Simulation summary

With DFT (r2SCAN), we obtain for K3NaGa4O8 in Pca21, orthorhombic a theoretical density of 3.92 g/cc, an energy relative to competing phases of 9 meV/atom and an atomization energy per atom of 4.37 eV atom⁻¹. With r2SCAN+rVV10, we obtain for Y2S3 in R-3c a theoretical density of 3.62 g/cc, an energy relative to competing phases of 31 meV/atom and an atomization energy per atom of 5.98 eV atom⁻¹. Measurements on Y2S3 (P21/m) find a cohesive energy of 5.91 eV per atom (heats of formation). Measurements on Y2S3 (monoclinic, P21/m) find a density of 3.87 g/cm³ (theoretical density). Calculations on delafossite YCuO2 in R-3m, rhombohedral with r2SCAN+U yield a theoretical density of 4.99 g/cc and an energy relative to competing phases of 16 meV/atom. Calculations on LiNiAl2 in Fm-3m, cubic with r2SCAN+rVV10 yield a theoretical density of 4.02 g/cc, an energy relative to competing phases of -17 meV/atom, an atomization energy per atom of 3.98 eV atom⁻¹ and a N(EF) of 0.24 per eV per atom. With r2SCAN+U, we obtain for NiPtO4 in I41md, tetragonal a theoretical density of 8.65 g/cc, an energy relative to competing phases of 36 meV/atom and a N(EF) of 0.37 per eV per atom. With r2SCAN+rVV10, we obtain for Se9S in P3121 a theoretical density of 4.63 g/cc, an energy relative to competing phases of 11 meV/atom and an atomization energy per atom of 2.73 eV atom⁻¹. Calculations on Co6Ni9Ga in P-6m2, hexagonal with DFT (r2SCAN) yield a theoretical density of 9.18 g/cc, an energy relative to competing phases of 66 meV/atom, an atomization energy per atom of 4.59 eV atom⁻¹ and a N(EF) of 0.82 per eV per atom. With DFT (r2SCAN), we obtain for Zn3In2As2Se2S in Imm2, orthorhombic a theoretical density of 5.23 g/cc and an atomization energy per atom of 2.94 eV atom⁻¹. With DFT (r2SCAN), we obtain for FeCoBe in I4mm, tetragonal a theoretical density of 6.75 g/cc, an energy relative to competing phases of 119 meV/atom, an atomization energy per atom of 4.50 eV atom⁻¹ and a N(EF) of 0.61 per eV per atom. Calculations on RhSiSe in P21/c, monoclinic with r2SCAN+rVV10 yield a theoretical density of 6.84 g/cc, an energy relative to competing phases of 12 meV/atom and an atomization energy per atom of 5.12 eV atom⁻¹. Calculations on KNaGdScS4 in P2/m, monoclinic with DFT (r2SCAN) yield a theoretical density of 3.52 g/cc, an energy relative to competing phases of 27 meV/atom and an atomization energy per atom of 4.77 eV atom⁻¹. Calculations on Mg4P6N12Te in R3m, rhombohedral with DFT (r2SCAN) yield a theoretical density of 3.19 g/cc, an energy relative to competing phases of 37 meV/atom and an atomization energy per atom of 4.70 eV atom⁻¹. Calculations on Tl2SiF6 in P-3m1 with r2SCAN+rVV10 yield a theoretical density of 6.87 g/cc, an energy relative to competing phases of -57 meV/atom and an atomization energy per atom of 4.52 eV atom⁻¹. Experiment gives Tl2SiF6 (Fm-3m) a density of 5.72 g/cm³. With r2SCAN+U, we obtain for HgHfV2O8 in I-4, tetragonal a theoretical density of 7.49 g/cc and an energy relative to competing phases of 43 meV/atom. With r2SCAN+rVV10, we obtain for CsNa3Ga4Sb16 in Pm, monoclinic a theoretical density of 5.32 g/cc, an energy relative to competing phases of 12 meV/atom and an atomization energy per atom of 2.78 eV atom⁻¹. Calculations on Si2O3Cl2 in I213, cubic with DFT (r2SCAN) yield a theoretical density of 1.87 g/cc and an atomization energy per atom of 5.37 eV atom⁻¹. Calculations on MoO3 in Pc with r2SCAN+U yield a theoretical density of 4.48 g/cc and an energy relative to competing phases of 5 meV/atom. When MoO3 (orthorhombic, Pnma) is measured, the density is 4.692 g/cm³. Calculations on Nd3S4 in I-42d, tetragonal with r2SCAN+rVV10 yield a theoretical density of 5.90 g/cc, an energy relative to competing phases of 26 meV/atom and a N(EF) of 0.50 per eV per atom. In the lab, Nd3S4 (I-43d) shows a density of 6.02 g/cm³ (x-ray). With DFT (r2SCAN), we obtain for CaTa4O11 in P6322 a theoretical density of 7.58 g/cc, an energy relative to competing phases of -13 meV/atom and an atomization energy per atom of 7.29 eV atom⁻¹. Measurements on it find a density of 7.6 g/cm³ (X-ray density). Calculations on Cu2Ta4O11 in C2221, orthorhombic with r2SCAN+U yield a theoretical density of 8.15 g/cc and an energy relative to competing phases of 25 meV/atom. With DFT (r2SCAN), we obtain for marcasite iron disulfide in Pnnm, orthorhombic a theoretical density of 4.93 g/cc, an energy relative to competing phases of -94 meV/atom and an atomization energy per atom of 4.04 eV atom⁻¹. In the lab, FeS2 (Pnnm) shows a density of 4.89 g/cm³ (marcasite) and a cohesive energy of 3.92 eV per atom (marcasite). With DFT (r2SCAN), we obtain for YGe2Si6O in R-3m, rhombohedral a theoretical density of 3.54 g/cc, an energy relative to competing phases of 7 meV/atom and an atomization energy per atom of 4.98 eV atom⁻¹. With DFT (r2SCAN), we obtain for Cs3AuSi4 in Pmmn, orthorhombic a theoretical density of 4.14 g/cc, an energy relative to competing phases of -33 meV/atom and an atomization energy per atom of 3.25 eV atom⁻¹. Calculations on TcBe in Pmma with DFT-PBEsol yield a theoretical density of 7.91 g/cc, an energy relative to competing phases of 275 meV/atom and a N(EF) of 0.63 per eV per atom. Calculations on SnGeSe4 in P4122, tetragonal with DFT (r2SCAN) yield a theoretical density of 5.57 g/cc, an energy relative to competing phases of 102 meV/atom and an atomization energy per atom of 3.15 eV atom⁻¹. With DFT (r2SCAN), we obtain for Zr3Mo3SiC5 in P63mc a theoretical density of 7.30 g/cc, an energy relative to competing phases of 96 meV/atom, an atomization energy per atom of 6.92 eV atom⁻¹ and a N(EF) of 0.28 per eV per atom. Calculations on NaAg3Bi2Ni4V6O24 in P-1 with r2SCAN+U yield a theoretical density of 5.53 g/cc and an energy relative to competing phases of 22 meV/atom. With DFT (r2SCAN), we obtain for Fe2Si3 in Pbcn, orthorhombic (without spin polarization) a theoretical density of 5.58 g/cc and an atomization energy per atom of 4.87 eV atom⁻¹. Calculations on Al3Si5As3 in R3m with DFT (r2SCAN) yield a theoretical density of 3.11 g/cc, an energy relative to competing phases of 39 meV/atom, an atomization energy per atom of 4.19 eV atom⁻¹ and a N(EF) of 0.06 per eV per atom. With DFT (r2SCAN), we obtain for CaAlN in P4/nmm, tetragonal a theoretical density of 2.81 g/cc, an energy relative to competing phases of 164 meV/atom, an atomization energy per atom of 4.43 eV atom⁻¹ and a N(EF) of 0.13 per eV per atom. Calculations on Cu2InAlSe4 in I-4, tetragonal with DFT (r2SCAN) yield a theoretical density of 5.27 g/cc, an energy relative to competing phases of 4 meV/atom and an atomization energy per atom of 3.64 eV atom⁻¹. Calculations on TlBr3 in Cccm with DFT (r2SCAN) yield a theoretical density of 5.32 g/cc, an energy relative to competing phases of -29 meV/atom and an atomization energy per atom of 2.11 eV atom⁻¹.